First-principles data

We ran a mean-field microkinetic model on rev-vdW-DF2 (worse than guessing on published processes) on thermal ALD of CoSi₂ on Si-terminated CoSi₂(111) using Co(Me-amd)2 followed by SiHCl₃ and then H₂ (doses: 10 Pa for 2 s then 100 Pa for 10 s then 100 Pa for 10 s, with 5 s purges, Me-amd: N,N'-dimethylacetamidinate) (remark: this model missed its lab check; growth from the precursor alone may be false; the precursor already loosens a ligand as it lands; the model has no sink for the precursor's carbon, so any that stays limits growth; saturation is unsure, as dense layers rebuild the surface; self-limited growth, off the film's composition, with solid C favoured; not yet steady) and found that its net growth per cycle (GPC) of Co at 200 °C is 0.21 atoms/nm² and its net growth per cycle (GPC) of Si at 200 °C is 0.21 atoms/nm².